At the PBEsol level, TbAl4 in Imma (-2% biaxial strain in the (001) plane) shows an electronic density of states near the Fermi level (within about 0.2 eV) of 1.572 states/eV per atom, an electron spin polarization in an energy window around E_F of -84.42 %, a max. atomic spin moment m_s of 5.904 μB, a strain energy E_s of 7.090 meV/atom and a mean in-plane stress (negative in compression) of -3.206 GPa.